Ag₃SbO₄ [P-43n] by LDA -> density of states within about 0.4 eV of the Fermi energy 0.414 states/eV per atom
Cu₅In(10-10) surface [P-62m], 11.9 Å thick layer by SG4 -> WF 4.40 eV
ScZrP₂(110) surface [P4/mmm], 5.2 Å thick layer by PET-OMAD-S (machine-learned potential) -> surface energy σ 0.94 J/m2
Cd4S3Se [P3m1], Al substituting for Cd (site 2 of 4), 6.25% Al by r2SCAN -> theoretical largest Eg near the Fermi energy 1.488 eV, theoretical E_LUMO − E_HOMO 0.000 eV
Rb₂As₃ [Fmmm] by DD-r2SCANH -> theoretical largest Eg near the Fermi energy 1.468 eV, theoretical E_LUMO − E_HOMO 1.468 eV
KLiO [Cmce], (001) surface, 12.8 Å film by HSE06 -> theoretical lowest direct band-gap energy E_dir 3.252 eV
IrPdGe₂(100) surface [Pmn2₁], 5.4 Å thick layer by SevenNet-l3i5 (machine-learned potential) -> surface energy σ 0.89 J/m2
Ti₂Ru₃Al [P4/mmm] by N12 -> cell volume per atom 13.8 Å3/atom